crystal  symmetry  theory  result
Fe<sub>4</sub>CoGa  P4/mmm  r2SCAN+DMFT at 600 K with a fixed double counting  daylight transmittance of a 10 nm film of the metal from dynamical mean-field theory 22 %; PM-phase bandgap E<sub>g</sub> in the DMFT calculation of optical spectra 0.0 eV; DMFT optical spectral weight below 0.5 eV relative to band theory 79 %; optical absorption coefficient α at λ = 5000 nm (DMFT) 27.9 per μm; reflectivity at 5000 nm (DMFT) 84 %; share of incident solar energy absorbed by a flat surface in DMFT 35 %
V<sub>5</sub>SbO<sub>15</sub>  P4/n  hybrid DFT (HSE06)  calculated bandgap energy 2.21 eV
Hf<sub>2</sub>ON<sub>2</sub>  P1  DD-r2SCANH with spin-orbit coupling  E<sub>g</sub>^dir − E<sub>g</sub> (DD-r2SCANH) 0.18 eV
BeGeP<sub>2</sub>  I-42d  Boltzmann equation in r2SCAN  coherence fraction κ<sub>C</sub>/(κ<sub>P</sub> + κ<sub>C</sub>) at 300 K from r2SCAN BTE calculations 0.34 %; ratio of maximum to minimum directional lattice thermal conductivity at 300 K from the Boltzmann transport equation with the r2SCAN functional 1.05; smallest principal value of the lattice thermal conductivity tensor at 300 K from the Boltzmann transport equation with r²SCAN 66.40 W m⁻¹ K⁻¹; average phonon broadening relative to mode frequency at 300 K from the BTE with the r2SCAN functional 0.21 %; lattice thermal conductivity (κ<sub>xx</sub> + κ<sub>yy</sub> + κ<sub>zz</sub>)/3 at 300 K in r2SCAN 68.0 W m⁻¹ K⁻¹